{"formula": "La2Zn2N3", "sg": "C2/m, No. 12", "xc": "r2SCAN", "interband imaginary permittivity ε″ at 3 eV": 6.1, "interband imaginary permittivity ε″ at 5 eV": 9.2}
{"formula": "Sc4RuRh", "sg": "P4/mmm, No. 123", "xc": "r2SCAN", "interband imaginary permittivity ε″ at 0.5 eV": 73, "interband imaginary permittivity ε″ at 0.75 eV": 42, "interband imaginary permittivity ε″ at 1 eV": 32, "interband imaginary permittivity ε″ at 1.25 eV": 24, "interband imaginary permittivity ε″ at 1.5 eV": 21, "interband imaginary permittivity ε″ at 2 eV": 13}
{"formula": "Pt3SnBi2", "sg": "Cmcm, No. 63", "xc": "r2SCAN", "interband imaginary permittivity ε″ at 0.5 eV": 130, "interband imaginary permittivity ε″ at 0.75 eV": 84, "interband imaginary permittivity ε″ at 1 eV": 60, "interband imaginary permittivity ε″ at 1.25 eV": 41, "interband imaginary permittivity ε″ at 1.5 eV": 30, "interband imaginary permittivity ε″ at 2 eV": 18}
{"formula": "LaAlSn2", "sg": "P4/mmm", "xc": "r2SCAN", "interband imaginary permittivity ε″ at 3 eV": 11, "interband imaginary permittivity ε″ at 5 eV": 6.9}
{"formula": "PtRhO4", "sg": "P2/m, No. 10", "xc": "r2SCAN", "interband imaginary permittivity ε″ at 0.5 eV": 10, "interband imaginary permittivity ε″ at 0.75 eV": 7.7, "interband imaginary permittivity ε″ at 1 eV": 9.5, "interband imaginary permittivity ε″ at 1.25 eV": 8.2, "interband imaginary permittivity ε″ at 1.5 eV": 6.7, "interband imaginary permittivity ε″ at 2 eV": 4.9}
{"formula": "Nb2Ir2In", "sg": "P4/mbm, No. 127", "xc": "r2SCAN", "interband imaginary permittivity ε″ at 0.5 eV": 47, "interband imaginary permittivity ε″ at 0.75 eV": 28, "interband imaginary permittivity ε″ at 1 eV": 28, "interband imaginary permittivity ε″ at 1.25 eV": 33, "interband imaginary permittivity ε″ at 1.5 eV": 34, "interband imaginary permittivity ε″ at 2 eV": 30}
{"formula": "HfTiInN", "sg": "P-3m1", "xc": "r2SCAN", "interband imaginary permittivity ε″ at 3 eV": 14, "interband imaginary permittivity ε″ at 5 eV": 11}
{"formula": "AgSb5", "sg": "Cmmm", "xc": "r2SCAN+rVV10", "interband imaginary permittivity ε″ at 0.5 eV": 98, "interband imaginary permittivity ε″ at 0.75 eV": 63, "interband imaginary permittivity ε″ at 1 eV": 42, "interband imaginary permittivity ε″ at 1.25 eV": 42, "interband imaginary permittivity ε″ at 1.5 eV": 46, "interband imaginary permittivity ε″ at 2 eV": 23}
{"formula": "Ca8PdAg2", "sg": "C2/m", "xc": "r2SCAN", "interband imaginary permittivity ε″ at 0.5 eV": 68, "interband imaginary permittivity ε″ at 0.75 eV": 39, "interband imaginary permittivity ε″ at 1 eV": 21, "interband imaginary permittivity ε″ at 1.25 eV": 15, "interband imaginary permittivity ε″ at 1.5 eV": 12, "interband imaginary permittivity ε″ at 2 eV": 6.4}
{"formula": "LaPd2Au", "sg": "R-3m", "xc": "r2SCAN", "interband imaginary permittivity ε″ at 3 eV": 10, "interband imaginary permittivity ε″ at 5 eV": 6.3}
{"formula": "CaLaPt4", "sg": "F-43m", "xc": "r2SCAN", "interband imaginary permittivity ε″ at 0.5 eV": 32, "interband imaginary permittivity ε″ at 0.75 eV": 34, "interband imaginary permittivity ε″ at 1 eV": 51, "interband imaginary permittivity ε″ at 1.25 eV": 26, "interband imaginary permittivity ε″ at 1.5 eV": 32, "interband imaginary permittivity ε″ at 2 eV": 23}
{"formula": "TmCoGa5", "sg": "P4/mmm", "xc": "r2SCAN", "interband imaginary permittivity ε″ at 0.5 eV": 36, "interband imaginary permittivity ε″ at 0.75 eV": 34, "interband imaginary permittivity ε″ at 1 eV": 29, "interband imaginary permittivity ε″ at 1.25 eV": 25, "interband imaginary permittivity ε″ at 1.5 eV": 23, "interband imaginary permittivity ε″ at 2 eV": 23}
{"formula": "HfTa2Nb2", "sg": "R-3m", "xc": "r2SCAN", "interband imaginary permittivity ε″ at 3 eV": 15, "interband imaginary permittivity ε″ at 5 eV": 18}
{"formula": "Ag3In2Ga2", "sg": "C2/m", "xc": "r2SCAN", "interband imaginary permittivity ε″ at 0.5 eV": 77, "interband imaginary permittivity ε″ at 0.75 eV": 57, "interband imaginary permittivity ε″ at 1 eV": 45, "interband imaginary permittivity ε″ at 1.25 eV": 39, "interband imaginary permittivity ε″ at 1.5 eV": 42, "interband imaginary permittivity ε″ at 2 eV": 28}
{"formula": "SmPd2Al3", "sg": "P6/mmm, No. 191", "xc": "r2SCAN", "interband imaginary permittivity ε″ at 0.5 eV": 71, "interband imaginary permittivity ε″ at 0.75 eV": 20, "interband imaginary permittivity ε″ at 1 eV": 12, "interband imaginary permittivity ε″ at 1.25 eV": 11, "interband imaginary permittivity ε″ at 1.5 eV": 10, "interband imaginary permittivity ε″ at 2 eV": 10}
{"formula": "Ni2Zn3", "sg": "P4/mmm", "xc": "r2SCAN", "interband imaginary permittivity ε″ at 0.5 eV": 56, "interband imaginary permittivity ε″ at 0.75 eV": 46, "interband imaginary permittivity ε″ at 1 eV": 38, "interband imaginary permittivity ε″ at 1.25 eV": 26, "interband imaginary permittivity ε″ at 1.5 eV": 19, "interband imaginary permittivity ε″ at 2 eV": 14}
{"formula": "Y2CoIrSi4", "sg": "Amm2, No. 38", "xc": "r2SCAN", "interband imaginary permittivity ε″ at 3 eV": 11, "interband imaginary permittivity ε″ at 5 eV": 9.0}
{"formula": "V2Fe3Ge", "sg": "P6_3/mmc, No. 194", "xc": "r2SCAN", "interband imaginary permittivity ε″ at 3 eV": 21, "interband imaginary permittivity ε″ at 5 eV": 7.1}
{"formula": "HfNi4Ga", "sg": "F-43m, No. 216", "xc": "r2SCAN", "interband imaginary permittivity ε″ at 3 eV": 17, "interband imaginary permittivity ε″ at 5 eV": 11}
{"formula": "Y3Pd3Ag2", "sg": "P63/mcm", "xc": "r2SCAN", "interband imaginary permittivity ε″ at 0.5 eV": 63, "interband imaginary permittivity ε″ at 0.75 eV": 66, "interband imaginary permittivity ε″ at 1 eV": 49, "interband imaginary permittivity ε″ at 1.25 eV": 28, "interband imaginary permittivity ε″ at 1.5 eV": 19, "interband imaginary permittivity ε″ at 2 eV": 10}
{"formula": "Hf4AuGa3", "sg": "Pmm2", "xc": "r2SCAN", "interband imaginary permittivity ε″ at 0.5 eV": 55, "interband imaginary permittivity ε″ at 0.75 eV": 46, "interband imaginary permittivity ε″ at 1 eV": 33, "interband imaginary permittivity ε″ at 1.25 eV": 24, "interband imaginary permittivity ε″ at 1.5 eV": 18, "interband imaginary permittivity ε″ at 2 eV": 14}
{"formula": "Sc5Sn3Se", "sg": "P6_3/mcm, No. 193", "xc": "r2SCAN", "interband imaginary permittivity ε″ at 0.5 eV": 47, "interband imaginary permittivity ε″ at 0.75 eV": 32, "interband imaginary permittivity ε″ at 1 eV": 24, "interband imaginary permittivity ε″ at 1.25 eV": 17, "interband imaginary permittivity ε″ at 1.5 eV": 17, "interband imaginary permittivity ε″ at 2 eV": 19}
{"formula": "Sr2Pd5Sn4", "sg": "Fmmm", "xc": "r2SCAN", "interband imaginary permittivity ε″ at 3 eV": 9.1, "interband imaginary permittivity ε″ at 5 eV": 6.0}
{"formula": "CaMgAgIn", "sg": "F-43m, No. 216", "xc": "r2SCAN", "interband imaginary permittivity ε″ at 3 eV": 7.9, "interband imaginary permittivity ε″ at 5 eV": 3.6}
{"formula": "Ca2Rh3PdAs4", "sg": "P-4m2, No. 115", "xc": "r2SCAN", "interband imaginary permittivity ε″ at 3 eV": 6.5, "interband imaginary permittivity ε″ at 5 eV": 7.2}
{"formula": "BaAgSi", "sg": "Immm, No. 71", "xc": "r2SCAN", "interband imaginary permittivity ε″ at 3 eV": 6.4, "interband imaginary permittivity ε″ at 5 eV": 6.5}
{"formula": "Ca2Cu2Ag", "sg": "P4/mbm", "xc": "r2SCAN", "interband imaginary permittivity ε″ at 3 eV": 4.1, "interband imaginary permittivity ε″ at 5 eV": 2.7}
{"formula": "LaY2Mg3Ir3", "sg": "Amm2, No. 38", "xc": "r2SCAN", "interband imaginary permittivity ε″ at 3 eV": 15, "interband imaginary permittivity ε″ at 5 eV": 7.3}
{"formula": "Sc2RhCuIn4", "sg": "Amm2", "xc": "r2SCAN", "interband imaginary permittivity ε″ at 0.5 eV": 53, "interband imaginary permittivity ε″ at 0.75 eV": 41, "interband imaginary permittivity ε″ at 1 eV": 30, "interband imaginary permittivity ε″ at 1.25 eV": 27, "interband imaginary permittivity ε″ at 1.5 eV": 26, "interband imaginary permittivity ε″ at 2 eV": 16}
{"formula": "Sc2Pt2Zn15", "sg": "R-3m, No. 166", "xc": "r2SCAN", "interband imaginary permittivity ε″ at 3 eV": 17, "interband imaginary permittivity ε″ at 5 eV": 6.2}
{"formula": "Sr3Ni2Zn9", "sg": "Immm, No. 71", "xc": "r2SCAN", "interband imaginary permittivity ε″ at 3 eV": 8.7, "interband imaginary permittivity ε″ at 5 eV": 4.0}
{"formula": "Mg4Sn5", "sg": "I4/mmm, No. 139", "xc": "r2SCAN", "interband imaginary permittivity ε″ at 3 eV": 7.9, "interband imaginary permittivity ε″ at 5 eV": 1.9}